Compound  Symmetry  Theory  Result
Fr2Cd2S3  C2/m, No. 12  r2SCAN+rVV10  dNN(Cd–S) 2.47 angstrom; dNN(Fr–S) 3.43 angstrom
Fe2NiPd  I4/mmm  r2SCAN meta-GGA  volume-normalised absorption cross-section of a small spherical particle in water over 400–700 nm 14 μm²/μm³; volume-normalised absorption cross-section of a small spherical particle in water over 700–1350 nm 5.4 μm²/μm³
Hf2Ni3Rh3  Pmmm, No. 47  r2SCAN meta-GGA  elastic tensor component C44 134 GPa; elastic tensor component C55 130 GPa; elastic tensor component C66 140 GPa
SrMg3Zn  P21/m  r2SCAN meta-GGA  lightness (L*) 89; CIELAB a* 0.00; colour coordinate b* 1; C* 1